Relaxed structures from a DFT study of these cases:
- C on Ga's site with added H near the interface of Al2O3 on GaN(0001)
- C on Ga's site near the interface of Al2O3 on GaN(0001)

They can include metastable forms and reference structures, such as a clean host or a free molecule. Learned potentials proposed many of the starting structures, and made any amorphous part.

A periodic cell (Al52CGa74H5N75O79, charge +4), relaxed in r2SCAN:
286
Lattice="11.4785 0 0 -0.4415 11.47 0 -0.3313 -0.3754 23.6772" pbc="T T T"
N 7.854 5.496 0.043
N 0.793 10.086 0.039
N 8.734 2.461 0.109
N 2.523 4.008 0.069
N 10.945 4.787 0.116
N 6.534 0.175 0.227
N 0.332 1.689 0.181
N 4.745 6.262 0.161
N 6.959 8.553 0.152
N 3.901 9.364 0.187
N 1.681 7.063 0.251
N 10.038 7.835 0.304
N 9.149 10.893 0.288
Ga 5.15 1.484 0.664
Ga 2.153 2.198 0.682
Ga 10.47 3.011 0.75
Ga 7.346 3.739 0.664
Ga 4.301 4.472 0.737
Ga 2.539 10.63 0.731
Ga 8.293 0.738 0.84
Ga 1.216 5.244 0.781
Ga 9.57 6.006 0.789
Ga 6.546 6.752 0.76
Ga 3.477 7.574 0.805
Ga 0.338 8.36 0.823
Ga 5.663 9.831 0.811
Ga 10.963 11.341 0.782
Ga 8.676 9.091 0.876
N 5.186 1.443 2.663
N 2.113 2.203 2.663
N 10.504 2.971 2.71
N 7.396 3.728 2.672
N 4.309 4.49 2.706
N 1.231 5.262 2.734
N 9.612 6.011 2.743
N 6.532 6.789 2.725
N 2.544 10.625 2.707
N 10.957 11.379 2.733
N 8.287 0.698 2.773
N 3.443 7.562 2.752
N 0.359 8.33 2.77
N 8.722 9.097 2.802
N 5.652 9.86 2.754
Ga 3.435 0.94 3.33
Ga 0.358 1.701 3.346
Ga 5.646 3.213 3.325
Ga 2.554 3.969 3.344
Ga 7.845 5.495 3.346
Ga 4.773 6.267 3.345
Ga 6.514 0.188 3.36
Ga 8.735 2.486 3.362
Ga 10.946 4.743 3.364
Ga 1.681 7.037 3.372
Ga 10.055 7.798 3.358
Ga 6.961 8.568 3.391
Ga 3.879 9.358 3.351
Ga 0.799 10.116 3.381
Ga 9.184 10.889 3.379
N 6.523 0.187 5.313
N 3.426 0.943 5.299
N 0.354 1.701 5.315
N 8.746 2.472 5.323
N 5.644 3.225 5.291
N 2.547 3.978 5.311
N 10.945 4.743 5.323
N 7.848 5.513 5.299
N 4.769 6.285 5.306
N 1.676 7.035 5.341
N 10.049 7.8 5.311
N 6.968 8.587 5.336
N 3.88 9.361 5.312
N 0.789 10.111 5.342
N 9.188 10.888 5.333
Ga 5.189 1.451 5.94
Ga 7.406 3.738 5.942
Ga 4.315 4.499 5.921
Ga 1.222 5.239 5.945
Ga 9.609 6.013 5.938
Ga 6.54 6.797 5.941
Ga 3.457 7.574 5.91
Ga 0.324 8.315 5.899
Ga 8.745 9.098 5.947
Ga 5.649 9.876 5.945
Ga 2.563 10.637 5.934
Ga 11.384 -0.067 5.955
Ga 8.291 0.687 5.953
Ga 2.106 2.207 5.975
Ga 10.509 2.966 5.976
N -0.065 -0.09 7.947
N 8.309 0.669 7.91
N 5.176 1.449 7.892
N 10.532 2.951 7.947
N 7.415 3.737 7.891
N 4.308 4.519 7.873
N 9.609 5.998 7.883
N 6.554 6.82 7.89
N 3.448 7.588 7.891
N 0.327 8.296 7.88
N 8.772 9.104 7.894
N 5.651 9.889 7.896
N 2.551 10.632 7.914
N 2.099 2.217 7.953
N 1.215 5.253 7.952
Ga 1.684 7.045 8.323
Ga 0.794 10.071 8.383
Ga 6.527 0.212 8.543
Ga 8.741 2.456 8.529
Ga 5.639 3.237 8.49
Ga 4.793 6.296 8.474
Ga 6.999 8.622 8.51
Ga 3.9 9.38 8.517
Ga 3.427 0.948 8.571
Ga 0.356 1.675 8.634
Ga 2.575 3.996 8.565
Ga 10.9 4.75 8.581
Ga 7.851 5.521 8.55
Ga 10.034 7.766 8.553
Ga 9.199 10.875 8.567
N 5.619 3.265 10.412
N 4.806 6.331 10.403
N 9.91 7.685 10.44
N 7.019 8.687 10.441
N 6.505 0.277 10.494
N 3.377 0.947 10.535
N 8.745 2.46 10.464
N 2.57 4.069 10.542
N 7.813 5.514 10.513
N 3.921 9.42 10.467
N 0.973 9.631 10.542
N 9.247 10.88 10.522
N 0.356 1.622 10.645
N 10.885 4.762 10.563
N 1.639 7.266 10.606
C 1.165 8.426 10.652
Ga 10.458 2.945 11.15
Ga 7.385 3.711 11.055
Ga 4.391 4.569 11.084
Ga 1.158 5.229 11.144
Ga 6.572 6.881 11.076
Ga 3.702 7.667 11.125
Ga 8.839 9.094 11.106
Ga 5.722 9.959 11.085
Ga 8.282 0.696 11.175
Ga 5.167 1.543 11.167
Ga 2.123 2.255 11.239
Ga 9.537 6.028 11.301
Ga 2.716 10.671 11.27
Ga 11.252 -0.057 11.457
H 8.391 0.578 12.702
O 6.636 7.436 12.825
O 4.785 1.921 12.925
O 7.304 3.314 12.858
O 4.852 4.778 12.895
O 1.081 5.102 12.945
O 3.922 7.538 12.908
O 9.175 8.961 12.932
O 5.35 10.025 12.881
O 1.815 2.477 13.06
O 10.366 2.966 13.06
O 9.04 6.134 13.138
O -0.168 10.714 13.062
O 2.575 10.812 13.102
O 0.424 7.854 13.614
H 1.238 8.383 13.595
Al 8.195 7.7 13.687
Al 5.605 3.277 13.755
Al 0.449 3.585 13.822
Al 5.362 8.419 13.849
Al 8.699 2.88 13.893
Al 4.154 6.064 13.908
Al 4.188 10.908 13.967
Al 10.577 9.226 14.159
Al 0.89 6.26 14.349
Al 1.592 -0.212 14.35
Al 2.82 2.458 14.559
O 8.627 1.311 14.747
O -0.394 5.037 14.81
O 2.626 6.106 14.768
Al 9.303 5.698 14.926
O 7.011 8.66 14.858
O 5.516 0.494 15.035
O 4.135 3.603 14.985
O 5.175 6.896 15.042
O 4.271 9.43 14.986
O 0.365 0.873 15.136
O 9.635 7.613 15.106
O 3.015 0.779 15.195
O 6.629 2.968 15.235
O 8.906 3.993 15.189
O 0.743 9.775 15.28
O 9.466 10.271 15.251
Al 10.117 0.544 15.411
O 1.357 3.185 15.383
Al 7.011 1.181 15.622
O 7.558 5.952 15.714
Al 7.972 9.674 15.977
Al 6.544 7.346 16.159
Al 7.432 4.214 16.311
O 0.793 6.471 16.366
Al 4.49 0.859 16.525
Al 2.531 6.504 16.488
Al -0.149 5.012 16.604
O 7.257 11.122 16.583
Al 0.616 2.009 16.669
Al 4.334 3.963 16.727
Al 4.081 9.174 16.684
O 10.31 1.495 16.866
O 2.583 8.227 16.85
Al 1.012 9.185 16.907
O 9.8 5.826 16.99
Al 9.622 7.602 17.026
O 7.986 8.297 17.1
O 6.131 1.455 17.233
O 3.785 2.377 17.272
O 5.902 4.531 17.369
O 3.209 5.204 17.44
O 5.328 8.054 17.356
O 10.824 8.845 17.436
O 3.958 10.769 17.465
O 0.053 3.586 17.559
O 8.498 3.837 17.784
Al 7.119 0.378 18.111
O 1.509 1.392 18.119
Al 9.507 2.455 18.078
O 1.569 9.878 18.496
Al 9.052 5.364 18.716
O 8.467 1.187 18.802
Al 3.285 2.324 18.971
O 9.683 7.23 19.014
Al 5.068 7.678 19.077
Al 10.267 9.3 19.109
Al 1.522 -0.008 19.225
Al 5.873 4.644 19.198
O 1.61 6.644 19.338
O 5.887 10.782 19.259
O -0.637 11.018 19.287
Al 0.297 3.469 19.421
O 2.128 3.671 19.397
Al 2.902 5.326 19.374
O 4.626 6.015 19.435
O 3.734 8.807 19.425
O 8.678 10.12 19.358
Al 4.073 10.654 19.375
O 10.55 2.196 19.517
O 10.678 4.957 19.508
O 3.386 0.616 19.618
Al 1.928 8.445 19.643
Al 9.858 0.49 19.692
O 4.8 3.269 19.664
O 7.515 5.215 19.707
Al -0.228 6.678 19.849
O 6.501 8.088 19.941
Al 7.107 9.685 19.868
O 0.104 8.511 20.09
O 1.567 -0.28 21.146
O 0.517 3.61 21.331
O 3.001 5.178 21.3
O 3.962 10.619 21.33
O 9.322 0.629 21.424
O 6.712 2.066 21.36
Al 5.225 2.936 21.529
O 5.787 4.764 21.535
O 2.029 8.623 21.468
O 3.406 2.296 21.568
O 8.939 3.856 21.583
Al 7.586 5.13 21.631
O 10.786 6.334 21.587
O 7.232 9.757 21.641
Al 3.158 0.463 21.665
O 8.014 6.914 21.738
O 4.827 7.645 21.747
Al 2.225 3.651 21.838
O 10.019 9.264 21.758
Al 0.466 9.585 21.755
Al 8.338 2.129 21.885
Al 10.588 4.524 21.893
Al 6.626 8.067 21.876
Al 4.464 5.901 21.96
Al 3.654 8.998 21.998
Al 9.616 7.533 22.15
Al 8.755 10.477 22.139
H -0.02 1.294 22.836
H 6.237 -0.224 22.881
H 1.347 6.718 22.907
N 3.089 0.512 23.653
N 5.259 2.863 23.657

A periodic cell (Al52CGa74H5N75O79, charge -1, net moment 1 μB), relaxed in r2SCAN:
286
Lattice="11.4785 0 0 -0.4415 11.47 0 -0.3313 -0.3754 23.6772" pbc="T T T"
N 7.864 5.497 0.033
N 0.794 10.094 0.03
N 8.745 2.458 0.101
N 2.527 4.006 0.089
N 10.957 4.788 0.113
N 6.967 8.557 0.14
N 6.542 0.179 0.221
N 0.34 1.692 0.181
N 4.752 6.265 0.151
N 1.689 7.066 0.239
N 3.91 9.371 0.18
N 10.049 7.833 0.281
N 9.153 10.89 0.273
Ga 5.161 1.487 0.672
Ga 2.161 2.195 0.704
Ga 7.36 3.738 0.668
Ga 4.316 4.475 0.748
Ga 2.547 10.63 0.737
Ga 8.304 0.736 0.842
Ga 10.478 3.013 0.759
Ga 1.225 5.249 0.793
Ga 9.58 6.005 0.792
Ga 6.557 6.753 0.76
Ga 3.489 7.577 0.802
Ga 0.346 8.362 0.819
Ga 5.675 9.834 0.814
Ga 10.966 11.343 0.784
Ga 8.688 9.085 0.873
N 5.192 1.455 2.659
N 2.118 2.215 2.67
N 10.509 2.982 2.71
N 7.401 3.737 2.666
N 4.314 4.503 2.708
N 1.234 5.277 2.732
N 9.617 6.021 2.737
N 6.535 6.798 2.717
N 3.446 7.576 2.739
N 5.657 9.871 2.748
N 2.548 10.637 2.699
N 10.959 11.39 2.725
N 8.294 0.705 2.767
N 0.36 8.344 2.752
N 8.728 9.104 2.792
Ga 3.439 0.952 3.34
Ga 5.646 3.229 3.332
Ga 7.844 5.509 3.35
Ga 6.516 0.199 3.362
Ga 0.36 1.711 3.355
Ga 8.735 2.497 3.366
Ga 2.554 3.992 3.356
Ga 10.949 4.76 3.377
Ga 4.77 6.287 3.352
Ga 1.682 7.058 3.378
Ga 10.061 7.812 3.369
Ga 6.961 8.58 3.393
Ga 3.878 9.372 3.358
Ga 0.802 10.127 3.387
Ga 9.186 10.897 3.386
N 6.53 0.203 5.309
N 3.434 0.964 5.296
N 0.361 1.713 5.311
N 8.752 2.488 5.32
N 5.65 3.244 5.29
N 2.548 4.008 5.313
N 10.956 4.762 5.324
N 7.85 5.53 5.294
N 4.767 6.31 5.302
N 1.676 7.064 5.32
N 10.06 7.817 5.306
N 6.971 8.604 5.328
N 3.881 9.38 5.305
N 0.796 10.127 5.325
N 9.197 10.901 5.329
Ga 5.199 1.468 5.949
Ga 4.322 4.523 5.928
Ga 9.616 6.033 5.949
Ga 6.542 6.813 5.947
Ga 3.443 7.594 5.938
Ga 0.337 8.336 5.948
Ga -0.076 -0.065 5.981
Ga 8.303 0.698 5.961
Ga 2.114 2.23 5.978
Ga 10.522 2.982 5.981
Ga 7.416 3.755 5.952
Ga 1.232 5.288 5.981
Ga 8.753 9.107 5.957
Ga 5.649 9.89 5.953
Ga 2.56 10.653 5.957
N -0.049 -0.075 7.938
N 8.316 0.69 7.911
N 5.19 1.477 7.893
N 2.11 2.251 7.94
N 10.54 2.97 7.94
N 7.422 3.754 7.895
N 4.317 4.545 7.871
N 9.61 6.015 7.875
N 6.553 6.837 7.885
N 3.439 7.617 7.882
N 0.321 8.335 7.876
N 8.77 9.117 7.884
N 5.653 9.913 7.893
N 2.557 10.667 7.901
N 1.224 5.315 7.952
Ga 8.753 2.475 8.54
Ga 5.641 3.266 8.504
Ga 4.778 6.339 8.485
Ga 1.665 7.135 8.525
Ga 7.001 8.641 8.515
Ga 3.89 9.405 8.534
Ga 0.813 10.074 8.538
Ga 6.533 0.231 8.558
Ga 3.433 0.975 8.579
Ga 0.37 1.686 8.634
Ga 2.566 4.043 8.562
Ga 10.913 4.78 8.579
Ga 7.857 5.548 8.563
Ga 10.047 7.786 8.598
Ga 9.217 10.881 8.565
N 5.62 3.293 10.425
N 4.783 6.374 10.405
N 6.99 8.7 10.439
N 6.521 0.294 10.509
N 3.401 1.011 10.536
N 8.763 2.471 10.476
N 2.554 4.132 10.525
N 10.887 4.766 10.545
N 7.791 5.518 10.513
N 1.684 7.356 10.507
N 9.925 7.701 10.45
N 3.913 9.451 10.474
N 0.956 9.871 10.489
N 9.264 10.875 10.509
N 0.384 1.606 10.632
Ga 1.161 5.435 11.032
Ga 10.507 2.939 11.135
Ga 7.394 3.728 11.053
Ga 4.376 4.614 11.07
Ga 6.539 6.897 11.059
Ga 3.543 7.676 11.099
C 1.004 8.532 11.058
Ga 8.828 9.069 11.062
Ga 5.688 9.96 11.061
Ga 8.338 0.677 11.164
Ga 5.166 1.566 11.174
Ga 2.121 2.319 11.213
Ga 2.611 10.682 11.202
Ga 9.527 6.063 11.256
Ga -0.448 11.173 11.264
H 0.631 8.416 12.061
H 8.384 0.623 12.698
O 6.604 7.393 12.831
O 4.819 1.983 12.938
O 7.321 3.377 12.882
O 4.777 4.802 12.908
O 1.049 5.177 12.856
O 3.87 7.496 12.901
O 9.079 8.983 12.92
O 5.368 9.973 12.877
O 1.843 2.602 13.055
O 10.389 3.043 13.065
O 9.013 6.111 13.133
O -0.17 10.713 13.068
O 2.601 10.927 13.083
Al 5.613 3.345 13.742
Al 8.168 7.678 13.671
Al 0.471 3.684 13.802
O 0.189 7.924 13.826
Al 5.312 8.35 13.811
Al 8.736 2.903 13.87
Al 4.007 6.05 13.947
Al 4.2 10.844 13.915
Al 10.563 9.271 13.998
Al 0.817 6.403 14.115
Al 1.614 -0.183 14.318
Al 2.811 2.539 14.562
O 8.631 1.333 14.745
O 2.446 6.141 14.843
O -0.347 5.18 14.856
Al 9.267 5.713 14.92
O 6.943 8.618 14.872
O 5.49 0.451 15.004
O 0.339 0.949 15.03
O 4.116 3.697 15.011
O 4.231 9.39 14.959
O 5.089 6.854 15.053
O 2.985 0.899 15.239
O 6.603 2.961 15.247
O 8.94 3.985 15.206
O 9.407 7.553 15.163
O 9.478 10.232 15.211
Al 10.125 0.506 15.346
O 1.331 3.243 15.406
O 0.9 9.983 15.437
Al 6.991 1.157 15.574
O 7.462 5.877 15.735
Al 7.978 9.611 15.938
Al 6.488 7.308 16.138
Al 7.437 4.172 16.336
Al 4.454 0.846 16.482
O 7.261 11.082 16.525
Al 0.607 1.953 16.606
Al -0.211 4.971 16.637
Al 2.396 6.448 16.58
Al 4.021 9.13 16.644
Al 4.36 3.976 16.752
O 10.334 1.322 16.881
O 2.536 8.184 16.897
Al 1.007 9.211 16.938
O 9.706 5.787 17.004
O 0.749 6.321 16.999
Al 9.573 7.575 17.027
O 7.937 8.297 17.147
O 6.122 1.401 17.199
O 3.817 2.384 17.289
O 5.923 4.484 17.433
O 5.285 8.033 17.35
O 10.796 8.834 17.421
O 3.928 10.739 17.436
O -0.12 3.465 17.533
O 3.267 5.213 17.483
O 8.498 3.762 17.803
Al 9.593 2.419 18.025
Al 7.146 0.342 18.053
O 1.5 1.375 18.094
O 1.579 9.868 18.547
Al 9.053 5.316 18.707
O 8.485 1.158 18.757
Al 3.295 2.321 18.967
O 9.692 7.212 19.026
Al 5.059 7.665 19.067
Al 10.267 9.259 19.102
Al 1.515 -0.01 19.222
Al 5.885 4.626 19.245
O 5.891 10.762 19.218
O 2.108 3.659 19.348
Al 4.065 10.644 19.334
O -0.635 10.984 19.306
Al 0.291 3.43 19.409
Al 2.924 5.3 19.393
O 3.745 8.801 19.45
O 8.681 10.095 19.356
O 10.559 2.148 19.539
O 10.697 4.926 19.484
O 4.647 6.007 19.483
O 1.682 6.629 19.5
O 3.386 0.613 19.604
Al 9.848 0.458 19.672
O 4.785 3.264 19.699
O 7.537 5.192 19.724
Al 1.941 8.432 19.671
Al -0.192 6.645 19.806
Al 7.104 9.662 19.839
O 6.493 8.069 19.934
O 0.111 8.485 20.085
O 1.563 -0.261 21.15
O 6.724 2.075 21.349
O 0.533 3.594 21.329
O 3.037 5.113 21.315
O 3.971 10.629 21.319
O 9.307 0.61 21.408
O 5.809 4.759 21.532
O 2.032 8.661 21.485
O 3.397 2.278 21.572
Al 5.231 2.927 21.567
O 8.96 3.845 21.583
O 10.79 6.31 21.559
O 7.228 9.751 21.616
Al 3.16 0.457 21.677
Al 7.606 5.124 21.655
O 8.022 6.916 21.727
O 10.021 9.258 21.741
O 4.828 7.644 21.751
Al 0.465 9.597 21.758
Al 8.346 2.12 21.886
Al 2.228 3.628 21.883
Al 10.606 4.513 21.903
Al 6.629 8.063 21.879
Al 4.478 5.893 21.959
Al 3.666 9.01 22.001
Al 9.633 7.519 22.13
Al 8.75 10.464 22.133
H -0.006 1.299 22.837
H 6.244 -0.22 22.876
H 1.352 6.717 22.896
N 5.261 2.867 23.65
N 3.094 0.513 23.653

A periodic cell (Al52CGa74H5N75O79, charge +2), relaxed in r2SCAN:
286
Lattice="11.4785 0 0 -0.4415 11.47 0 -0.3313 -0.3754 23.6772" pbc="T T T"
N 7.858 5.5 0.043
N 0.795 10.09 0.041
N 8.74 2.462 0.116
N 2.528 4.013 0.073
N 10.95 4.789 0.133
N 6.539 0.178 0.23
N 0.336 1.695 0.192
N 4.746 6.267 0.168
N 6.96 8.556 0.154
N 3.902 9.367 0.188
N 1.682 7.067 0.256
N 10.042 7.836 0.307
N 9.153 10.892 0.296
Ga 5.161 1.489 0.67
Ga 2.159 2.204 0.693
Ga 7.355 3.742 0.677
Ga 2.547 10.633 0.74
Ga 10.474 3.013 0.772
Ga 4.312 4.472 0.751
Ga 1.224 5.245 0.795
Ga 9.572 6.006 0.808
Ga 6.553 6.753 0.771
Ga 3.482 7.575 0.814
Ga 0.342 8.361 0.836
Ga 5.668 9.834 0.818
Ga 10.968 11.345 0.793
Ga 8.297 0.74 0.85
Ga 8.679 9.087 0.889
N 5.19 1.456 2.664
N 2.115 2.216 2.668
N 10.503 2.985 2.727
N 7.398 3.741 2.682
N 4.31 4.5 2.716
N 1.23 5.269 2.739
N 6.534 6.795 2.735
N 2.547 10.635 2.708
N 10.957 11.391 2.741
N 8.287 0.708 2.78
N 9.614 6.024 2.762
N 3.446 7.57 2.752
N 0.358 8.34 2.777
N 8.723 9.101 2.815
N 5.653 9.867 2.759
Ga 3.436 0.954 3.327
Ga 0.358 1.717 3.347
Ga 5.643 3.228 3.331
Ga 6.508 0.197 3.36
Ga 8.729 2.5 3.369
Ga 2.553 3.988 3.355
Ga 10.948 4.761 3.383
Ga 7.842 5.509 3.36
Ga 4.769 6.28 3.355
Ga 1.686 7.045 3.372
Ga 10.058 7.812 3.378
Ga 6.954 8.577 3.396
Ga 3.876 9.364 3.355
Ga 0.802 10.129 3.382
Ga 9.178 10.901 3.377
N 6.519 0.195 5.318
N 3.429 0.961 5.296
N 0.352 1.721 5.317
N 8.746 2.491 5.337
N 5.649 3.242 5.301
N 2.546 3.998 5.321
N 10.951 4.767 5.348
N 7.858 5.532 5.324
N 4.772 6.3 5.316
N 1.688 7.039 5.319
N 10.066 7.822 5.347
N 6.969 8.599 5.348
N 3.878 9.364 5.315
N 0.793 10.131 5.342
N 9.181 10.904 5.334
Ga 11.381 -0.051 5.939
Ga 8.286 0.704 5.948
Ga 5.191 1.466 5.936
Ga 4.316 4.514 5.928
Ga 3.445 7.572 5.944
Ga 0.379 8.317 5.905
Ga 8.741 9.12 5.934
Ga 5.641 9.882 5.947
Ga 2.574 10.651 5.922
Ga 2.111 2.224 5.969
Ga 10.513 2.987 5.979
Ga 7.408 3.756 5.951
Ga 1.236 5.272 5.99
Ga 9.618 6.03 5.95
Ga 6.537 6.807 5.951
N -0.086 -0.062 7.924
N 8.293 0.694 7.912
N 5.175 1.465 7.892
N 2.1 2.222 7.944
N 7.42 3.771 7.913
N 4.31 4.528 7.881
N 6.564 6.83 7.909
N 3.444 7.582 7.892
N 0.401 8.318 7.865
N 8.771 9.131 7.916
N 5.645 9.892 7.906
N 2.566 10.649 7.899
N 10.524 2.984 7.96
N 1.222 5.277 7.962
N 9.63 6.055 7.95
Ga 0.806 10.116 8.339
Ga 10.107 7.846 8.372
Ga 6.509 0.218 8.536
Ga 8.736 2.479 8.529
Ga 5.631 3.252 8.489
Ga 4.782 6.313 8.494
Ga 6.987 8.63 8.505
Ga 3.879 9.357 8.517
Ga 3.425 0.955 8.569
Ga 0.357 1.698 8.61
Ga 2.567 4.007 8.573
Ga 10.937 4.778 8.599
Ga 7.859 5.552 8.566
Ga 1.713 7.052 8.636
Ga 9.186 10.921 8.567
N 5.614 3.247 10.419
N 4.832 6.324 10.419
N 6.47 0.257 10.486
N 3.352 0.891 10.532
N 8.733 2.483 10.47
N 2.589 3.984 10.545
N 10.406 8.184 10.457
N 7.023 8.682 10.454
N 3.855 9.368 10.463
N 0.674 9.909 10.502
N 9.197 10.962 10.538
N 0.35 1.637 10.625
N 10.907 4.762 10.602
N 7.856 5.559 10.552
N 1.745 7.034 10.559
C -0.091 8.916 10.555
Ga 7.354 3.709 11.047
Ga 10.471 2.919 11.142
Ga 4.377 4.567 11.064
Ga 1.263 5.311 11.12
Ga 6.529 6.884 11.1
Ga 3.476 7.564 11.083
Ga 5.625 9.938 11.063
Ga 8.223 0.735 11.179
Ga 5.124 1.513 11.152
Ga 2.129 2.23 11.221
Ga 8.691 9.259 11.176
Ga 2.618 10.589 11.231
Ga 11.3 -0.061 11.397
Ga 9.511 5.719 11.467
H 8.287 0.606 12.707
H 0.791 7.916 12.725
O 6.649 7.416 12.849
O 4.785 1.87 12.933
O 7.301 3.332 12.861
O 4.835 4.744 12.905
O 1.081 5.028 12.94
O 3.97 7.529 12.867
O 9.159 8.896 12.904
O 5.341 10.034 12.878
O 1.801 2.398 13.054
O 10.35 2.958 13.063
O -0.218 10.686 13.061
O 2.537 10.794 13.072
O 9.039 6.082 13.196
O 0.274 7.727 13.523
Al 5.589 3.251 13.75
Al 8.184 7.668 13.723
Al 0.465 3.544 13.808
Al 5.332 8.422 13.821
Al 8.684 2.867 13.901
Al 4.158 6.078 13.868
Al 4.153 10.925 13.953
Al 10.598 9.2 14.152
Al 0.897 6.215 14.305
Al 1.136 11.186 14.317
Al 2.824 2.389 14.533
O 8.631 1.291 14.745
O 2.631 6.081 14.737
O -0.381 5.002 14.83
O 6.998 8.65 14.866
O 5.524 0.47 15.043
O 4.135 3.523 14.993
Al 9.324 5.675 15
O 5.155 6.885 15.05
O 4.256 9.434 14.975
O 0.382 0.812 15.147
O 9.617 7.602 15.115
O 3.037 0.71 15.179
O 6.638 2.944 15.223
O 8.897 3.974 15.204
O 9.449 10.246 15.226
O 0.703 9.698 15.254
Al 10.124 0.516 15.395
O 1.372 3.13 15.371
Al 7.015 1.16 15.62
O 7.551 5.94 15.734
Al 7.966 9.658 15.978
Al 6.524 7.337 16.155
Al 7.417 4.191 16.316
O 0.807 6.481 16.349
Al 2.552 6.499 16.447
Al 4.497 0.84 16.529
Al -0.115 5.01 16.613
O 7.263 11.108 16.589
Al 0.625 1.978 16.656
Al 4.318 3.93 16.724
Al 4.081 9.172 16.671
O 10.31 1.487 16.842
O 2.592 8.216 16.84
Al 1.002 9.139 16.889
O 9.813 5.815 16.97
Al 9.607 7.593 17.047
O 7.974 8.286 17.105
O 6.141 1.444 17.234
O 3.787 2.347 17.299
O 5.892 4.496 17.37
O 3.202 5.191 17.416
O 5.325 8.054 17.356
O 10.81 8.838 17.439
O 0.067 3.567 17.546
O 3.968 10.755 17.473
O 8.503 3.828 17.784
Al 7.13 0.37 18.114
O 1.493 1.355 18.101
Al 9.523 2.448 18.063
O 1.556 9.854 18.478
Al 9.054 5.348 18.719
O 8.482 1.181 18.79
Al 3.33 2.322 19.014
O 9.674 7.206 18.999
Al 5.065 7.675 19.078
Al 10.273 9.304 19.115
Al 1.529 -0.023 19.215
Al 5.879 4.636 19.208
O 1.612 6.635 19.335
O 8.679 10.112 19.342
O 5.896 10.779 19.265
O -0.634 11.013 19.3
Al 0.31 3.464 19.415
O 2.14 3.661 19.378
Al 2.906 5.32 19.366
O 4.627 6.006 19.405
O 3.73 8.801 19.42
Al 4.081 10.643 19.382
O 10.56 2.192 19.508
O 10.698 4.956 19.464
O 3.388 0.6 19.611
Al 1.925 8.438 19.642
Al 9.863 0.492 19.698
O 4.819 3.259 19.679
O 7.521 5.206 19.708
Al -0.231 6.665 19.845
O 6.498 8.084 19.939
Al 7.114 9.676 19.871
O 0.099 8.493 20.083
O 1.574 -0.292 21.14
O 0.525 3.624 21.322
O 3.013 5.171 21.29
O 3.962 10.61 21.328
O 9.325 0.624 21.424
O 6.73 2.075 21.351
O 3.401 2.291 21.547
O 5.79 4.773 21.53
O 2.028 8.619 21.463
Al 5.244 2.935 21.572
O 8.954 3.857 21.583
O 10.773 6.319 21.575
O 7.243 9.752 21.639
Al 3.157 0.457 21.682
Al 7.592 5.13 21.658
O 8.017 6.917 21.732
O 4.824 7.64 21.738
O 10.022 9.261 21.75
Al 0.47 9.584 21.774
Al 8.345 2.13 21.905
Al 2.231 3.653 21.859
Al 10.596 4.516 21.932
Al 6.627 8.066 21.894
Al 4.464 5.898 21.984
Al 3.651 8.992 22.011
Al 9.618 7.528 22.162
Al 8.76 10.475 22.157
H -0.021 1.301 22.847
H 6.245 -0.223 22.886
H 1.348 6.721 22.913
N 3.092 0.517 23.652
N 5.261 2.87 23.653
